- monoclinic Pb$_{2}$(SO$_{4}$)F$_{2}$ (lead fluoride sulfate) (C2/c), antisite O on the F sublattice: r2SCAN with HSE06 band edges transition level ε(0/-) measured from the VBM 0.96 eV, transition level ε(0/-) measured down from the CBM 4.10 eV
- monoclinic ordered Sb$_{2}$Te$_{1.5}$Se$_{1.5}$ (Cm): r2SCAN+rVV10 E$_{exfol}$ 19.2 meV/Å², energy cost per atom of exfoliating a layer 57 meV per atom, electrostatic potential step across the monolayer 0.23 eV
- CdZnS2 (Pmc21), Cd on Zn's site, in the growth that favours it most: r2SCAN with HSE06 band edges defect formation energy ΔH$_{D}$,q (q = 0, E$_{F}$ = E$_{V}$) 0.06 eV
- hexagonal Rh$_{6}$Sn$_{5}$B$_{2}$(10-10) surface (P-62m), outermost layer Sn, subsurface Sn and 2 Rh: DFT-r2SCAN mean of the two principal surface stresses (tension positive) 0.2 N/m
- orthorhombic BaCu$_{2}$O$_{3}$(1 0 1) surface (Cmmm), outermost layer BaCu$_{2}$O$_{3}$, subsurface BaCu$_{2}$O$_{3}$: DFT-r2SCAN lowest empty surface level below the bottom of the conduction band 0.40 eV, mean of the two principal surface stresses (tension positive) 0.8 N/m
- NaHSeO4 (P21/c), (011) surface, ending in O over O and O: DFT-r2SCAN outward displacement of the outermost O atoms relative to the slab centre -0.01 Å
- monoclinic CaLaGa$_{3}$S$_{7}$ (P2$_{1}$), missing S atom, site 2a at 0.19 0.0 0.11: DFT-HSE06 (remark: further charges may be stable) transition level ε(2+/0) measured from the VBM 1.48 eV, transition level ε(2+/0) measured down from the CBM 1.85 eV
- HoFe4Al8 (I4/mmm, tetragonal), neutral vacancy on the Fe sublattice (V_{Fe}), Fe-rich growth conditions: DFT-r2SCAN unrelaxed E$_{form}$ 2.01 eV, change in net magnetisation with 4f moments omitted -1.4 μ_B
- FeSiO3 (C2/c), (110) surface, ending in O over Fe, from the bulk band edges: r2SCAN+U EA 3.15 eV
- orthorhombic LaCuHf$_{2}$N$_{4}$ (Cmcm), substitutional Al on the Hf site, in equilibrium with the phases into which the crystal would decompose: r2SCAN with HSE06 band edges ΔH$_{f}$ (E$_{F}$ = E$_{VBM}$ + E$_{g}$/2) 2.62 eV
- tetragonal BaAgSeF (P4/nmm), missing Se atom: r2SCAN with HSE06 band edges ZPL position for electron capture by a center of charge +1 1.58 eV, reorganisation energy λ for electron capture by a centre of charge +1 0.56 eV, average vibrational quantum for electron capture by a centre of charge +1 16 meV, lower-bound Huang-Rhys factor for capture of an electron by the defect with charge +1 35.8, classical electron capture barrier for charge state +1 0.47 eV, PL band maximum ħω_max for radiative capture of a CBM electron in charge state +1 1.03 eV
- monoclinic CaGa$_{2}$O$_{4}$ (calcium gallate) (P2$_{1}$/c), (0 0 1) face, outermost layer 2 O, subsurface O, O, CaGa, CaGa, Ga, Ga, O, O, 2 O, 2 O, O, O, Ga, Ga, CaGa and Ga: DFT-r2SCAN energy of occupied surface states above the valence band maximum 1.53 eV, lowest empty surface level below the bottom of the conduction band 0.28 eV, mean of the two principal surface stresses (tension positive) -0.7 N/m
- hexagonal YFeCo$_{3}$B(10-11) surface (P6/mmm), outermost layer Y, subsurface Fe: DFT-r2SCAN WF 3.09 eV
- Ga$_{1.833}$Gd$_{0.167}$O$_{3}$ (C2/m), randomly substituted solid solution: DFT-HSE06 calculated E$_{gap}$ 4.00 eV
- PbSb2O6-type calcium metaantimonate, native Sb interstitial: r2SCAN with HSE06 band edges (remark: further charges may be stable) ZPL position for electron capture by a center of charge +2 2.49 eV, reorganisation energy λ for electron capture by a centre of charge +2 0.67 eV, average vibrational quantum for electron capture by a centre of charge +2 74 meV, lower-bound Huang-Rhys factor for capture of an electron by the defect with charge +2 9.0, classical electron capture barrier for charge state +2 1.26 eV, PL band maximum ħω_max for radiative capture of a CBM electron in charge state +2 1.83 eV
- monoclinic Na$_{2}$MnGeO$_{4}$(0 1 1) surface (Pc), outermost layer half a layer of Na, subsurface O, from the bulk band edges: DFT-HSE06 ionization energy 5.69 eV
- ferroelectric orthorhombic hafnium oxide, complex of substitutional Sc on the Hf site and substitutional Sc on the Hf site: DFT-HSE06 (remark: shallow levels aren't counted) lowest stable net charge -2 e
- tetragonal CrNbN(1 1 1) surface (P4/nmm), outermost layer NbN, subsurface Cr: DFT-r2SCAN sphere-integrated magnetic moment of the topmost chromium atoms 2.21 μ_B
- beta-molybdenum trioxide(0 1 0) surface, outermost layer O, subsurface half a layer of O and Mo, from the bulk band edges: DFT-r2SCAN EA 6.34 eV; vs lab value: MoO3 (Pnma): electron affinity = 6.4 eV
- θ-CuAl2 (I4/mcm), dilute As solute: DFT-r2SCAN (remark: it replaces Al; with a chemical potential of 0.0 eV for the replaced atom) solution energy relative to the elemental solute 0.49 eV
- β-dicalcium silicate(1 0 -1) surface, outermost layer 2 O, subsurface O, from the bulk band edges: DFT-r2SCAN EA 0.51 eV
- Ag2HgSnSe4 (Pmn21), La on Hg's site, in the growth that favours it most: r2SCAN+rVV10 with HSE06 band edges defect formation energy ΔH$_{D}$,q (q = +1, E$_{F}$ = E$_{V}$) 0.72 eV, defect formation energy ΔH$_{D}$,q (q = 0, E$_{F}$ = E$_{V}$) 1.14 eV
- Cd0.75Ti0.25S (P63mc), random alloy: r2SCAN+rVV10 alloy mixing energy E$_{mix}$ 81.3 meV per atom, alloy interaction parameter 0.867 eV per shared site, net spin magnetic moment per atom 0.25 μ_B/atom, ρ$_{calc}$ 4.34 g cm⁻³, excess volume over the linear Vegard interpolation between end members 5.7 %
- In6WO12 (R-3), Cr on In's site: r2SCAN with HSE06 band edges unpaired electron count at charge +3 0.00, unpaired electron count at charge +2 1, unpaired electron count at charge +1 2, unpaired electron count at charge 0 3